{"compound": "crystalline Ti3HfN4 on amorphous Al2O3 with 2 O/nm² between them", "method": "r2SCAN with HSE06 band edges", "remark": "a learned potential made the glass; doubtful", "EF − Ev at the interface [eV]": 4.162}
{"compound": "amorphous Ga0.9Al0.1O1.09N0.27/GaN insulator-semiconductor interface", "method": "r2SCAN with hybrid band edges", "remark": "a learned potential made the glass", "barrier height for holes going from GaN to Ga0.9Al0.1O1.09N0.27 [eV]": 0.616}
{"compound": "amorphous SiO2–NbTi interface", "method": "r2SCAN with HSE06 band edges", "remark": "a learned potential made the glass; doubtful", "EF − Ev at the interface [eV]": 5.305}
{"compound": "crystalline TaW on amorphous Al2O3 with 4.5 O/nm² between them", "method": "r2SCAN with HSE06 band edges", "remark": "a learned potential made the glass; doubtful", "EF − Ev at the interface [eV]": 4.174}
{"compound": "monolayer PbI2 on Sb(01-12)", "method": "r2SCAN+rVV10 with HSE06 band edges", "remark": "this method failed a lab check: a barrier's change between two contacts, against spectra", "EF − Ev at the interface [eV]": 2.608}
{"compound": "amorphous Al0.5In0.5O1.09N0.27 on GaN", "method": "r2SCAN with hybrid band edges", "remark": "a learned potential made the glass", "barrier height for holes going from GaN to Al0.5In0.5O1.09N0.27 [eV]": 0.673}
{"compound": "1L-BiOCl on a 1T-TaSe2 electrode", "method": "r2SCAN+rVV10 with HSE06 band edges", "remark": "this method failed a lab check: a barrier's change between two contacts, against spectra", "EF − Ev at the interface [eV]": 3.049}
{"compound": "amorphous Ti0.6Mg0.4O1.6 on GaN", "method": "r2SCAN with hybrid band edges", "remark": "a learned potential made the glass", "barrier height for holes going from GaN to Ti0.6Mg0.4O1.6 [eV]": 1.111}